Calculated properties

* LiNa2Rh3Sn3Zr3 (Imm2): HSE06 mean Na–neighbor distance (8 nearest neighbors) 2.847 Å